Calculated properties

HISS run on MgNb2Rh3 (space group P4/mmm), (110) surface, 4.1 Å film (remark: doubtful: it includes the strain energy of another functional's geometry) finished: surface energy = 2.00 J/m²
PBEsol run on vanadium (V) (space group Fd-3m), (001) surface plane, thickness t = 4.6 Å finished: surface energy = 3.03 J/m² [measured: V (bcc, Im-3m): mean surface energy = 2.5 J/m²]
r2SCAN run on BaMg6Sn2 (space group P4/mmm) finished: lattice constant a = 4.801 Å, lattice constant c = 10.39 Å
HSE06 run on (11-20) B4PAsSb2 surface (space group R3m), thickness t = 8.7 Å finished: electron affinity = 4.41 eV
AM05 run on YAlSn2 (space group P4/mmm), neutral Y-on-Al antisite, 32-atom cell, from the pure elements (remark: doubtful: it includes the strain energy of another functional's geometry) finished: defect formation energy = -0.97 eV
r2SCAN run on Hf2IrAl3 (space group R-3m), neutral hafnium vacancy (V_Hf), 24-atom cell, chemical potentials of the pure elements finished: defect formation energy = 3.24 eV
r2SCAN run on Ta5In (space group C2/m), vanadium incorporated on the tantalum sublattice (site 1 of 3), 1 in every 20 substituted finished: lattice constant a = 4.673 Å, lattice constant b = 13.73 Å, lattice constant c = 3.417 Å, mean distance from the doped site to its 8 nearest neighbours = 2.800 Å, change in volume per atom = -1.057 %
r2SCAN run on hexagonal yttrium indium oxide (space group P63cm), silicon incorporated on the oxygen sublattice (Si_O) (site 3 of 4), 1 in every 18 substituted finished: substitution energy = 8.92 eV
HSE06 run on (0001) V2WMo2 surface (space group R-3m), thickness t = 13.3 Å (remark: doubtful: it includes the strain energy of another functional's geometry) finished: surface energy = 3.31 J/m²
HSE06 run on Sc6BSe5 (space group C2/m), neutral selenium self-interstitial (Se_i), 36-atom host supercell finished: density of states within about 0.4 eV of the Fermi level = 0.308 states/eV per atom
PBEsol run on Cs2LaAgI6 (space group P-3m1) finished: hole mass (harmonic mean over directions) = 1.040 m_e
N12 run on epsilon-titanium monoxide, lead incorporated on the titanium sublattice (Pb_Ti) (3-fold site), 1 in every 18 substituted (remark: doubtful: it includes the strain energy of another functional's geometry) finished: substitution energy = 4.79 eV